Computed values

compound & symmetry & system & functional & result \\
\hline
ScAsTe & Pnma, No. 62 & - & DFT-r2SCAN & reciprocal of the direction-averaged inverse hole effective mass 0.355 m₀ \\
Ga$_8$Te$_5$SeS$_2$ & Pm, No. 6 & - & r²SCAN+D3(BJ) & reciprocal of the direction-averaged inverse hole effective mass 0.347 m₀; energy of mixing ΔE$_{mix}$ (reference states: Ga$_8$Te$_5$Se$_3$ and Ga$_8$Te$_5$S$_3$, both in space group Pm) 1.427 meV atom⁻¹ \\
K$_3$InF$_4$ & R3m, No. 160 & - & TASK & reciprocal of the direction-averaged inverse hole effective mass 1.126 m₀ \\
AsP$_5$ & Cm, No. 8 & 2D sheet, 2 layers & r²SCAN+rVV10 & reciprocal of the direction-averaged inverse hole effective mass 0.314 m₀ \\